Computed values

Formula, Space group, Functional, Result
Ti6BiSb, "Amm2, No. 38", r²SCAN, average Ti Bader charge 0.55 e; average Bi Bader charge -1.57 e; average Sb Bader charge -1.72 e
Sr2AgZrSe5, Cmc21, r²SCAN+rVV10, average Ag Bader charge 0.24 e; average Sr Bader charge 1.51 e; average Zr Bader charge 2.05 e; average Se Bader charge -1.06 e
MgTi5Zn6, Immm, r²SCAN, average Mg Bader charge 1.54 e; average Ti Bader charge 0.99 e; average Zn Bader charge -1.08 e
Pa2AgAl3, "P63/mmc, No. 194", r²SCAN, average Pa Bader charge 0.69 e; average Ag Bader charge -1.55 e; average Al Bader charge 0.06 e